DFT (PBEsol) gives SnCd6S3Te4 in Imm2 a density of 6.582 g/cm³, a mean distance to the nearest neighbour of 2.709 Å, a lattice constant a of 5.573 Å, a lattice constant b of 29.64 Å and a lattice constant c of 4.275 Å.
r2SCAN meta-GGA gives pyrite-type cadmium peroxide (biaxially strained by -1.2% in the (110) plane) a density of 6.460 g/cm³, a mean distance to the nearest neighbour of 1.752 Å, a shortest distance from Cd to its first shell of neighbours of 2.283 Å, a longest distance from Cd to its first shell of neighbours of 2.312 Å and a strain normal to the (110) plane of 1.405 %.